DFT results

formula	system	method	remark	result
hydroxylated α-cristobalite SiO2(101) with 4.9 single silanols per nm²	reaction O-InMe2* + H2O → O-InMe(OH)* + CH4 (co-reactant's ligand exchange; following O-H* + InMe3 → O-InMe2* + CH4; the grafted In is bonded to one O and one OH of the surface), 1.63 nm² cell	ωB97M-V//r2SCAN+rVV10 with a CCSD(T) cluster correction	r2SCAN+rVV10 missed its lab check on barriers	energy barrier measured from the adsorbed state 1.37 eV; TS energy vs. separated reactants 0.64 eV; reverse activation barrier measured from the adsorbed final state 1.72 eV
stepped Si(001)-(2×1) with nonrebonded SB steps, H-terminated except at the reaction site	reaction Si2H5* + H* → SiH2* + SiH4(g) (elimination from an adsorbed fragment; the group's SiH3 leaves with the other site's H) at two neighbouring atoms of a step's edge (Si-Si2H5 and Si-H), 4.73 nm² cell	HSE06-D3(BJ)//r2SCAN+rVV10 with a CCSD(T) cluster correction	not checked against measurements	forward activation energy 2.85 eV; reverse activation barrier measured from the adsorbed final state 0.34 eV
β-Si3N4(0001) with 6.0 × 10^14 cm⁻² NH2 and 6.0 × 10^14 cm⁻² NH	etch step (*N)2(*NH)Si(NH2) + HF(g) → (*N)2(*NH)SiF + NH3(g) (HF replacing NH2), 1.50 nm² cell	r2SCAN+rVV10	this method missed its lab check on barriers	energy barrier from the adsorbed state 0.98 eV; E_TS relative to the separated reactants 0.19 eV; reverse reaction barrier with the products still adsorbed 1.54 eV
(10-10) face of AlN with no preadsorbed species	etch step CH2F2(g) → CH2 (on 1 N) + 2 F (each on 1 Al) (CH2F2 breaking its C-F bond), 0.93 nm² cell	RPBE//r2SCAN+rVV10	not checked against measurements	activation energy E_a with respect to the adsorbed reactant state 0.64 eV; E_TS (relative to separated reactants) 0.48 eV; activation energy of the reverse reaction 5.21 eV
clean Mo(110) surface	reaction Ti(NMe2)4 → C8H23N4Ti* + H* (by C-H scission; Ti(NMe2)4 = tetrakis(dimethylamido)titanium), 1.12 nm² cell	r2SCAN+rVV10	this method missed its lab check on barriers	reaction barrier from the adsorbed state 0.44 eV; apparent activation energy relative to the separated reactants -3.09 eV
Si0.5Ge0.5(100), with OH on each dimer's Si and H on its Ge, on alternate sides of the row	reaction OH* + BuSH → SBu* + H2O (BuSH = butanethiol), 1.22 nm² cell	ωB97M-V//r2SCAN+rVV10	r2SCAN+rVV10 missed its lab check on barriers; one random arrangement of the alloy	reaction barrier from the adsorbed state 1.45 eV; apparent activation energy relative to the separated reactants 0.79 eV
H-covered Ge(111)	reaction PH3(g) + H* → PH2* + H2(g) (exchange with a surface group; the two bonds swap partners) at a surface Ge atom, 1.25 nm² cell	HSE06-D3(BJ)//r2SCAN+rVV10	not checked against measurements	energy barrier measured from the adsorbed state 2.05 eV; TS energy vs. separated reactants 1.83 eV; reverse activation barrier measured from the adsorbed final state 2.31 eV; effective energy barrier including the desorption step (largest climb from any state to any later state) 2.05 eV